Ga adatom on Cu(100) | r2SCAN+rVV10 | distance to the nearest Cu atom (at the easiest hop's saddle) 2.36 Å | height above the clean surface's outermost atom (at the easiest hop's saddle) 1.95 Å | Bader charge (at the easiest hop's saddle) 0.28 e | magnitude of its Hirshfeld spin moment (at the easiest hop's saddle) 0.00 μB
single Al adatom at an A-type step on Al(111) with Cu in every other edge site | r2SCAN+rVV10 (remark: the added element's arrangement is assumed) | distance to the nearest Cu atom (at the step's foot) 2.60 Å | magnitude of its Hirshfeld spin moment (at the step's foot) 0.00 μB